LAK on r2SCAN geometries gives an In atom (bonded to 5 O; to 6 O without the defect; 2.40 Å from the defect) at an O vacancy (charge +2; the missing O was bonded to 3 In; nearest metals In at 2.3 Å, In at 2.4 Å, In at 2.5 Å, In at 2.8 Å and Ga at 3.7 Å) in amorphous indium gallium oxide with an atomic In:Ga ratio of 3:1 (remark: such values missed their lab check, which had only other elements; a learned potential made the glass) a ¹¹⁵In nuclear quadrupole coupling constant (C_Q) of 238 MHz. ωB97M-V/SMD//B3LYP-D4 predicts that the aqueous cleavage of the Ge-F bond of [GeF4-F]⁻ by water (3 further explicit waters, in pure water, associative path) (remark: this method missed its lab check; the change with temperature is unreliable) has a maximum Gibbs energy rise from the reactants or any minimum to a later transition state at 80 °C of 62.4 kJ/mol, a log10 of the pseudo-first-order Eyring rate constant per bond in s⁻¹ at 80 °C in pure water of 3.6, a maximum Gibbs energy rise from the reactants or any minimum to a later transition state at 160 °C of 63.8 kJ/mol and a log10 of the pseudo-first-order Eyring rate constant per bond in s⁻¹ at 160 °C in pure water of 5.3. ωB97M-V//ωB97X-D3(BJ) gives the gas-phase ion-pair formation e⁻ + SnCl2(OiPr) → SnCl2⁻ + OiPr⁺ (rearranged) + e⁻ (remark: not checked against measurements) a 0 K thermochemical threshold energy of 5.35 eV. HSE predicts that an O vacancy with 2 N in place of 2 O beside it near the interface of amorphous SiO2 on amorphous InGaZnO4 (model 2) (0.5 Å into the amorphous InGaZnO4 from interface 2) (remark: one site in one model; shallow levels aren't counted; the defect moves or rebonds away from this site; includes a wider rearrangement of the stack) has a most stable defect charge state with the Fermi energy at the amorphous InGaZnO4 valence-band edge of 4 e and a charge state of lowest formation energy at the conduction band minimum of amorphous InGaZnO4 of 0.00 e. harmonic transition-state theory on RPBE//rev-vdW-DF2 gives CH3C(C)OH(a) → CH3C(C)O(a) + H(a) on the Ir(111) facet a log10(kf/s⁻¹) at 200 °C of 10.9, a log10(kf/s⁻¹) at 300 °C of 11.4, a log10(kf/s⁻¹) at 400 °C of 11.7 and a log10 of the site-normalized backward rate constant in s⁻¹ at unit coverages, 300 °C of 10.0. rev-vdW-DF2 gives the reaction HCl* → Cl* + H* on Si-terminated tetragonal MoSi2(112) precovered with 14.5 O per nm² (1.24 nm² cell) (remark: this method missed its lab check on clean surfaces' barriers; the surface itself rearranges; the layer has a lower arrangement that the search missed; the layer rearranges into a higher form than its reference, and a lower one may exist; may include a further rebuilding of the surface) an energy barrier for the surface reaction from the adsorbed initial state of 0.62 eV. r²SCAN predicts that an O atom (bonded to 1 In and 3 Zn; 2.99 Å from the defect) at an O vacancy (charge 0; the missing O was bonded to 1 Ga and 3 Zn; nearest metals Zn at 1.5 Å, Ga at 1.6 Å, Zn at 2.2 Å, Zn at 2.6 Å and Zn at 2.8 Å) in amorphous indium gallium zinc oxide with an atomic ratio of In:Ga:Zn = 1:1:4 (remark: not checked against measurements; a learned potential made the glass; includes a lasting rearrangement of the glass; with the core hole its sign may differ) has an initial-state O 1s binding energy relative to the average for oxygen in the defect-free film of -0.01 eV and an initial-state O 1s core-level binding energy shift relative to the same atom in the defect-free structure of 0.22 eV. HSE06 ΔSCF on r2SCAN geometries predicts that a Zn atom (neighbours O at 1.92 and 1.92 Å; H at 1.55 Å; nearest metal Zn at 2.90 Å; 1.55 Å from the defect) at an O vacancy holding two H (charge 0; as two H on metals; the missing O was bonded to 1 In and 2 Zn; nearest metals Zn at 2.2 Å, In at 2.2 Å, Zn at 2.4 Å, In at 2.9 Å and Zn at 3.2 Å) in amorphous indium gallium zinc oxide with an atomic ratio of In:Ga:Zn = 2:1:3 (remark: not checked against measurements; a learned potential made the glass) has a ΔBE(Zn 2p) relative to the Zn mean in the defect-free film of 1.04 eV. GGA-PBEsol gives a 2-atom Al cluster on Ti(0001) (lowest form found, unreacted with the surface) (remark: the same calculation in r2SCAN+rVV10 missed its lab check; the program warned about an electronic state; the slab's magnetism may be an artefact) an energy gain per atom on clustering of isolated adatoms (positive if clustering is favourable) of 0.13 eV, an E_detach (one atom to an isolated adatom) of 0.27 eV, an energy per atom relative to the bulk metal of -0.25 eV and an energy released per atom on forming the adsorbed cluster from free gas-phase atoms (positive if exothermic) of 4.06 eV. HSE06 on r2SCAN geometries gives an O atom (bonded to 1 In, 1 Ga and 2 Zn; 3.73 Å from the defect) at an O vacancy holding two H (charge +2; as one H on metal and a hydroxyl; the missing O was bonded to 2 In and 1 Zn; nearest metals In at 2.0 Å, Zn at 2.5 Å, Zn at 2.8 Å, Zn at 3.7 Å and Ga at 4.0 Å) in low-density amorphous InGaZnO4 (4.75 g/cm³) (remark: such values missed their lab check; a learned potential made the glass; includes a lasting rearrangement of the glass) a C_Q(¹⁷O) of 3.83 MHz. GGA-PBEsol gives the [010](102) symmetrical tilt boundary in β-tin (remark: not checked against measurements; a lower structure may exist; may depend on the cell's size) a work of separation of 0.80 J/m2. B2GP-PLYP-D3(BJ)//ωB97X-D3(BJ) predicts that the gas-phase dissociative electron attachment e⁻ + IrCp(C2Me2) → IrCp⁻ + MeC≡CMe (C2Me2: 2-butyne) (remark: not checked against measurements) has a 0 K thermochemical threshold energy of 3.49 eV. PBE0-D3(BJ)//ωB97X-D3(BJ) gives the MoOCl2(OH2) + O channel of gas-phase MoO2Cl2(OH2) dissociation (remark: not checked against measurements) a bond cleavage energy at 0 K of 5.41 eV. transition-state theory on rev-vdW-DF2//r2SCAN+rVV10 gives the reaction [C6H5N]H* + Hf(NMe2)4 → [C6H5N]Hf(NMe2)3* + HNMe2 (Hf(NMe2)4 = tetrakis(dimethylamido)hafnium) at a full inhibitor layer of aniline (bound by aniline + OH* → C6H6N* + H2O; 3.9 per nm²), less one molecule per cell, on amorphous Ta2O5 with 4.7 OH per nm² (1.27 nm² cell, gas at 10 Pa) (remark: not checked against measurements; from a constrained structure, not a true saddle; one patch of a glass that a learned potential made; the slab has a lower form; the true top may be higher; with estimated vibrations) a log10 of the forward rate constant from the adsorbed state (s⁻¹) at 250 °C of 0.1. ωB97M-V/SMD//B3LYP-D4 with 12 explicit outer waters gives aqueous [Co(C4H4O6)(H2O)3] (octahedral, quartet, ligand bound by 1 alcohol OH and 2 carboxyl O, protonated at alcohol O and coordinated alcohol O; ligand, in any protonation state: L-tartrate) a total IAO charge of the explicit outer hydration shell of 0.10 e. RPBE gives hexagonal aluminium nitride (AlN) (P6_3mc) (wurtzite structure, under a constant hydrostatic tension of 2 GPa, in tension along [2-1-10], other stresses relaxed, stress and strain counted from the hydrostatic state) a true stress at 1% elongation of 3.01 GPa, a true stress at 2.5% elongation of 7.29 GPa, a true stress at 5% elongation of 13.7 GPa, a true stress at 7.5% elongation of 19.3 GPa, a true stress at 10% elongation of 24.2 GPa and a true stress at 12.5% elongation of 28.2 GPa.